* monoclinic HfO2 [P21/c], interstitial H next to interstitial O, net spin 0 μB at charge +1 and 1 μB at charge 0, in a metastable form at charge 0: HSE (remark: a lower electronic state was found; one charge is never the lowest (negative U); from an extrapolated curve; such barriers missed their lab check, and real ones can be far lower) ΔE_b for electron capture, q = +1 (classical, from potential energy curves along the configuration coordinate) 0.04 eV, activation barrier for capture of an electron at charge +1, Marcus model 0.00 eV
* HfZrO4 (hafnium zirconium oxide) [#7], substitutional sulfur impurity at the oxygen site (S(O)), on the O site with 2 Hf + 2 Zr neighbours at a mean 2.19 Å, net spin 0 μB at charge +4 and 1 μB at charge +3, in a metastable form at charge +3: HSE (remark: it has rearranged away from the named sites; one charge is never the lowest (negative U); the carrier changes its orbital on the way; one vibration describes it poorly; from an extrapolated curve; such barriers missed their lab check, and real ones can be far lower) ΔE_b for electron capture, q = +4 (classical, from potential energy curves along the configuration coordinate) 0.00 eV